Computed values

compound  space group  theory  result
CdTl2Br2F2  I4/mmm  r2SCAN + spin-orbit coupling  r2SCAN band gap with spin-orbit coupling 2.38 eV
SnRhRuMn  F-43m  r2SCAN meta-GGA  imaginary part of the interband dielectric function at 0.5 eV 23; imaginary part of the interband dielectric function at 0.75 eV 23; imaginary part of the interband dielectric function at 1 eV 24; imaginary part of the interband dielectric function at 1.25 eV 19; imaginary part of the interband dielectric function at 1.5 eV 18; imaginary part of the interband dielectric function at 2 eV 18
AuPd2RhSc4  R-3m  r2SCAN meta-GGA  mean atoms-in-molecules (AIM) charge on Sc 1.61 e; mean atoms-in-molecules (AIM) charge on Rh -1.77 e; mean atoms-in-molecules (AIM) charge on Pd -1.48 e; mean atoms-in-molecules (AIM) charge on Au -1.69 e
Ag3Cu  C2/m  r2SCAN meta-GGA  optical absorption per unit volume of a small spherical particle in water between 400 and 700 nm 40 μm²/μm³; optical absorption per unit volume of a small spherical particle in water between 700 and 1350 nm 0.53 μm²/μm³
Ga3La2  Cmcm  r2SCAN meta-GGA  ρλ along the worst axis 53.2 ×10⁻¹⁶ Ω m²
IrPtS4  C2/m  r2SCAN+rVV10  average Bader volume per Pt atom 15.9 Å3; average Bader volume per Ir atom 15.5 Å3; average Bader volume per S atom 18.3 Å3
Na3LiAt4  Cmmm  r2SCAN + spin-orbit coupling  hole-band spin splitting 0.00 meV; valence-band linear Rashba/Dresselhaus spin-splitting coefficient 0.00 eV Å; CB spin splitting 0.00 meV; conduction-band spin-splitting coefficient α 0.00 eV Å
Sc4RhCu2Zn  R-3m  r2SCAN meta-GGA  ρλ along the worst axis 13.7 ×10⁻¹⁶ Ω m²
Ni4Sr3Ge4  I-43m  r2SCAN meta-GGA  n(Ni 3d) per atom summed over filled states 8.9; barycentre of the filled part of the Ni 3d band referenced to the Fermi energy -2.24 eV; n(Ge 4s) per atom summed over filled states 1.6; barycentre of the filled part of the Ge 4s band referenced to the Fermi energy -8.90 eV; n(Ge 4p) per atom summed over filled states 3.5; barycentre of the filled part of the Ge 4p band referenced to the Fermi energy -2.83 eV
InSr2Si  Amm2  r2SCAN meta-GGA  elastic stiffness constant C11 85.2 GPa; elastic stiffness constant C12 19.8 GPa; elastic stiffness constant C13 19.3 GPa; elastic stiffness constant C22 67.6 GPa; elastic stiffness constant C23 18.4 GPa; elastic stiffness constant C33 70.4 GPa
Ti5CrN6  C2/m  r2SCAN meta-GGA  ω_p 3.95 eV; v_F,rms 4.20 ×10⁵ m/s; ρ_0 × λ 13.8 ×10⁻¹⁶ Ω m²; lowest Drude plasma frequency 2.86 eV; largest intraband plasma frequency 4.84 eV; ρλ product along the best axis 9.48 ×10⁻¹⁶ Ω m²
Np3Tl2KO12  R-3m  r2SCAN shifted to the HSE06 gap  ordinary index n_o at 589 nm (E ⊥ c) 2.42; refractive index n_c at 589 nm 2.24
MgSc2N  Cmcm  r2SCAN meta-GGA  N_3d(E_F) of Sc in states/(eV·Sc atom) 0.97; N_2p(E_F) of N in states/(eV·N atom) 0.041
ordered In0.5Ga0.5O  R-3m  r2SCAN meta-GGA  n(Ga 4p) per atom summed over filled states 0.7; barycentre of the filled part of the Ga 4p band referenced to the Fermi energy -5.56 eV; n(O 2p) per atom summed over filled states 4.9; barycentre of the filled part of the O 2p band referenced to the Fermi energy -4.62 eV
PdYSi  Pmmn  r2SCAN meta-GGA  optical absorption per unit volume of a small spherical particle in water between 400 and 700 nm 15 μm²/μm³; optical absorption per unit volume of a small spherical particle in water between 700 and 1350 nm 6.8 μm²/μm³
SnMn5O8  C2  r2SCAN+U  K/G 2.97; compressional wave velocity 6.32 km/s; shear sound velocity 3.05 km/s; average speed of sound 3.43 km/s; Debye temperature θ_D 447 K; minimum phonon thermal conductivity 1.3 W/m-K